CH3CHCH2* dissociation to CH2CHCH2* and H* on the Al/Rh-terminated RhAl(110) surface at a preadsorbed Al(CH3) coverage of 5.9 nm⁻², 1.01 nm² cell / optB88-vdW//rev-vdW-DF2 (remark: the same calculation in rev-vdW-DF2 missed its lab check on clean surfaces' barriers; the layer rearranges into a higher form than its reference, and a lower one may exist; it binds differently on the clean surface) / transition-state energy relative to that on the clean surface, both referenced to the gas phase 2.58 eV
zinc-blende Si0.5Ge0.5 [F-43m], Ga-vacancy pair (Ga_Si–Vac_Si), an ordered alloy, charge 0, spin 1/2, about C1 symmetry, nucleus: Ge with 3 Si at 2.42 to 2.51 Å, 3.71 Å from the atom with the most spin / DD-PBE0 on HSE06 geometries / Voronoi atomic spin population ρ 0.035 electrons
hexagonal VSi2 [P6222], free-standing (0001) slab, 1.48 nm thick,, 7 atomic layers, 300 K, current along [11-20] / RPBE on rescaled r2SCAN geometries (remark: not checked against measurements) / ballistic conductance normalised to width 5.94 G₀/nm / ballistic conductance per unit area 0.308 ×10¹⁵ S/m² / ballistic conductance per unit area relative to bulk 0.740 / relative conductivity σ/σ_bulk (constant-τ approximation, same τ for both) 0.737 / relative contribution of the majority spin channel to the total ballistic conductance 46 %
gaseous HfOI2, name: diiodooxohafnium / binary-encounter-Bethe (BEB) theory on G0W0 levels//ωB97X-D3(BJ) (remark: not checked against measurements) / Maxwell-averaged electron ionisation rate coefficient ⟨σv⟩ at Te = 2 eV 6.8e-16 m³/s / Maxwell-averaged electron ionisation rate coefficient ⟨σv⟩ at Te = 3 eV 5.3e-15 m³/s / Maxwell-averaged electron ionisation rate coefficient ⟨σv⟩ at Te = 5 eV 3.1e-14 m³/s / Maxwell-averaged electron ionisation rate coefficient ⟨σv⟩ at Te = 10 eV 1.4e-13 m³/s
the reaction Ir(cod)(Cp)* → Ir(cyclo[CH2CH2CHCHCH2CHCHCH])(Cp)* + H* on Ir(100), cod: 1,5-cyclooctadiene / r2SCAN+rVV10//rev-vdW-DF2 (remark: the same calculation in rev-vdW-DF2 missed its lab check) / activation energy from the adsorbed reactant 0.68 eV / apparent activation barrier, referenced to the gas-phase reactant -1.52 eV
CH3OH adsorbed on Ru(10-15) precovered with 2.4 Me-amd per nm², 1.69 nm² cell, Me-amd: N,N'-dimethylacetamidinate / r2SCAN+rVV10//rev-vdW-DF2 (remark: the same calculation in rev-vdW-DF2 missed its lab check on clean surfaces; the clean surface's cell may differ in width) / ΔE_ads relative to the clean surface (positive = weaker adsorption) 0.36 eV
decomposition of adsorbed SiClF2 to adsorbed SiClF and adsorbed F on silicon-terminated HfSi(210) (indexed with b < c < a) / optB88-vdW//rev-vdW-DF2 (remark: not checked against measurements) / reaction energy relative to isolated adsorbed species, without coadsorbate interactions 0.01 eV
baddeleyite (ZrO2), Mg-Ti pair (Mg_Zr–Ti_Zr), charge -1, spin 1/2, about C1 symmetry, nucleus: O with 1 Mg at 2.17 Å and 2 Zr at 2.21 to 2.26 Å, with the most spin / DD-PBE0 on HSE06 geometries (remark: this charge is never the stable one) / ¹⁷O A_iso -40.6 MHz / ¹⁷O anisotropic HFCC A_aniso (A∥ = A_iso + 2A_aniso) -124 MHz / quadrupolar coupling constant χ of oxygen-17 -14.6 MHz / Voronoi atomic spin population ρ 0.846 electrons
reaction Co(tmeda)Cl2* + BH2* → Co(tmeda)Cl* + BH2Cl* on Co(0001), tmeda: tetramethylethylenediamine / harmonic transition-state theory on r2SCAN+rVV10//rev-vdW-DF2 (remark: the same calculation in rev-vdW-DF2 missed its lab check on barriers; a bond is so stretched that an adsorbate may be little more than its pieces; its magnetic state may differ from rev-vdW-DF2's; the barrier may be far too high, as the path may not begin at the reactant's lowest pose; the path's real top is probably higher; only an estimate, as no saddle converged; further bonds break past the saddle) / log₁₀(k1/s⁻¹), forward step, per site with θ = 1 for each adsorbed reactant, T = 200 °C -6.3 / log₁₀(k1/s⁻¹), forward step, per site with θ = 1 for each adsorbed reactant, T = 300 °C -3.1 / log₁₀(k1/s⁻¹), forward step, per site with θ = 1 for each adsorbed reactant, T = 400 °C -0.8
orthorhombic Ni2Si [Pnma], vacancy-mediated Ru diffusion, on Ni's site, paired with a vacancy of Ni, axes b < a < c / PBEsol on r2SCAN geometries (remark: not checked against measurements; activation energies built on it missed their lab check) / energy barrier for migration parallel to [010] 1.51 eV / upper estimate of the hopping barrier for two-dimensional migration within the (100) plane 2.24 eV / upper-bound activation energy for migration in three dimensions 2.73 eV / energy of the highest solute–vacancy exchange transition state above the lowest-energy solute–vacancy pair 1.51 eV
amorphous In-Ga-Zn oxide (In:Ga:Zn = 1:1:2), O atom (bonded to 1 In and 3 Zn at 1.94 to 2.15 Å), defect-free, quenched sample 8 / r2SCAN with semicore states (remark: such values missed their lab check; a learned potential made the glass) / electric quadrupole coupling constant C_Q of the O-17 nucleus 3.09 MHz
beta-Si3N4, Ti-vacancy pair (Ti_Si–Vac_N), on the N site with 3 Si neighbours at a mean 1.73 Å, net spin 1 μB at charge 0 and 0 μB at charge -1 / HISS (remark: this method missed its lab check) / (0/−) defect level above the top of the valence band 3.37 eV / (0/−) defect level below the bottom of the conduction band 3.26 eV
bare anatase TiO2(101), reaction SiH(NMe2)3 → SiH(NMe2)2* + NMe2* (dissociative adsorption), 1.16 nm² cell / transition-state theory on r2SCAN+rVV10 (remark: this method missed its lab check on barriers) / log10 k for the surface reaction of the adsorbed reactant (k in s⁻¹, 100 °C) 3.2 / log10 k for the surface reaction of the adsorbed reactant (k in s⁻¹, 200 °C) 5.2 / log10 k for the surface reaction of the adsorbed reactant (k in s⁻¹, 300 °C) 6.4 / log10 k for the surface reaction of the adsorbed reactant (k in s⁻¹, 400 °C) 7.3
amorphous InGaZnO_x (In/Ga/Zn molar ratio 1/2/1), O atom (bonded to 1 In, 1 Ga and 1 Zn; 2.40 Å from the defect) at interstitial H (charge +1; as a hydroxyl; nearest metals In at 2.6 Å, Zn at 2.7 Å, In at 2.8 Å, Zn at 2.9 Å and In at 3.0 Å) / DFT-r2SCAN (remark: such values missed their lab check; a learned potential made the glass; the sign means little, as η is near 1) / electric quadrupole coupling constant C_Q of the O-17 nucleus -3.46 MHz / η (EFG) 0.99
alpha-Ga2O3 [R-3c], Cd on Ga's site / DD-RSH-CAM (remark: this charge state isn't settled) / nearest-neighbour Cd–O distance, charge state +3 2.09 angstrom / off-center distance of the Cd dopant, charge state +3 0.57 angstrom / nearest-neighbour Cd–O distance, charge state +1 2.07 angstrom / off-center distance of the Cd dopant, charge state +1 0.01 angstrom / nearest-neighbour Cd–O distance, charge state -1 2.10 angstrom / off-center distance of the Cd dopant, charge state -1 0.22 angstrom
amorphous InGaO_x (In/Ga = 3/1), O atom (bonded to 4 In; 2.86 Å from the defect) at an O vacancy (charge +2; the missing O was bonded to 4 In; nearest metals In at 2.2 Å, In at 2.4 Å, In at 2.7 Å, In at 2.7 Å and In at 3.3 Å) / LAK on r2SCAN geometries (remark: such values missed their lab check; a learned potential made the glass; includes a lasting rearrangement of the glass) / electric quadrupole coupling constant C_Q of the O-17 nucleus 1.62 MHz
amorphous InGaZnO_x (In/Ga/Zn molar ratio 2/1/1), Ga atom (neighbours O at 1.80, 1.85, 1.89 and 1.93 Å; nearest metal In at 2.92 Å; 1.67 Å from the defect) at an O vacancy (charge +2; the missing O was bonded to 1 In and 2 Ga; nearest metals Ga at 1.7 Å, Ga at 2.2 Å, In at 2.3 Å, Zn at 3.1 Å and In at 3.3 Å) / r2SCAN ΔSCF (remark: not checked against measurements; a learned potential made the glass; includes a lasting rearrangement of the glass; without the cell's charged background, about 0.2 eV higher per unit of positive charge) / Ga 2p core-level binding energy shift relative to the Ga average in the defect-free film 0.28 eV
unpassivated (10-10) face of wurtzite ZnO, ordered monolayer of the sulfonic acid C6H6O3S (R-SO3H → RSO3* + H*, R = phenyl, H* on a surface anion), 2.98 molecules per nm², 1 per cell / rev-vdW-DF2 (remark: not checked against measurements) / grafting energy per molecule from the vapour onto the ungrafted surface (favourable when negative) -2.90 eV / reaction energy per unit area relative to the uncoated surface and gas-phase molecules (negative = favorable) -8.7 eV/nm²
gas-phase reaction Al(iPr-amd)3 + H2O → Al(OH)(iPr-amd)2 + HiPr-amd, iPr-amd: N,N'-diisopropylacetamidinato / transition-state theory on ωB97M-V//PBE0-D3(BJ) (remark: not checked against measurements; the barrier from the reactants' complex may be much higher) / log10 of the effective first-order rate constant in s⁻¹ for 100 Pa of coreactant at 300 °C -2.5 / log10 of the effective first-order rate constant in s⁻¹ for 100 Pa of coreactant at 400 °C -1.8
the gas-phase protolysis SiCl(CH3)3 + CH3SH → Si(CH3)3(SCH3) + HCl / transition-state theory with Eckart tunneling on CCSD(T)//ωB97X-D3(BJ) (remark: the same calculation in ωB97M-V missed its lab check on rates) / log10(k∞/cm³ molecule⁻¹ s⁻¹) at 100 °C -35.3 / log10(k∞/cm³ molecule⁻¹ s⁻¹) at 200 °C -30.9 / log10(k∞/cm³ molecule⁻¹ s⁻¹) at 300 °C -28.0 / log10(k∞/cm³ molecule⁻¹ s⁻¹) at 400 °C -26.0
amorphous InGaO_x (In/Ga = 1/5), O atom (bonded to 3 Ga; 3.82 Å from the defect) at interstitial H (charge -1; as a hydroxyl; nearest metals Ga at 2.5 Å, Ga at 2.5 Å, Ga at 2.6 Å, Ga at 2.6 Å and Ga at 2.9 Å) / LAK on r2SCAN geometries (remark: such values missed their lab check; a learned potential made the glass; metals trap two of the electrons, and in HSE06 such forms are almost never as stable as charge +1; includes a lasting rearrangement of the glass) / electric quadrupole coupling constant C_Q of the O-17 nucleus 4.04 MHz
tetragonal WSi2 [I4/mmm], free-standing (110) slab, 1.14 nm thick,, 5 atomic layers, with 5.6 H atoms/nm² adsorbed in an ordered layer on the top face, 300 K, current along [1-10] / DFT-r2SCAN (remark: not checked against measurements) / ballistic conductance per unit width at E − EF = -0.2 eV 7.18 G₀/nm / ballistic conductance per unit width at E − EF = -0.1 eV 5.84 G₀/nm / ballistic conductance per unit width at E − EF = +0.1 eV 6.16 G₀/nm / ballistic conductance per unit width at E − EF = +0.2 eV 6.15 G₀/nm
amorphous InGaZnO_x (In/Ga/Zn molar ratio 1/3/2), O atom (bonded to 1 Ga and 3 Zn at 1.89 to 2.06 Å), defect-free, quenched sample 8 / LAK on r2SCAN geometries (remark: such values missed their lab check; a learned potential made the glass) / electric quadrupole coupling constant C_Q of the O-17 nucleus -2.76 MHz
Si(100)-2×1 fully covered by Cl-Si-Si-Cl dimers, one impact of a neutral 25 eV Xe atom, incident along the normal, aimed at a point 0.1 Å from the highest Si atom, on a line that passes 0.75 Å from Cl 1.9 Å above the top and 0.10 Å from Si at the top, slab at 0 K, depths below the host's highest atom, negative above it / r2SCAN molecular dynamics (remark: one trajectory, not a mean) / distance of the incident particle from the nearest target atom 1.3 fs into the simulation 4.05 angstrom / distance of the incident particle from the nearest target atom 11.6 fs into the simulation 3.44 angstrom / distance of the incident particle from the nearest target atom 22.3 fs into the simulation 2.82 angstrom / distance of the incident particle from the nearest target atom 33.4 fs into the simulation 2.30 angstrom / distance of the incident particle from the nearest target atom 43.4 fs into the simulation 2.14 angstrom / distance of the incident particle from the nearest target atom 46.2 fs into the simulation 2.18 angstrom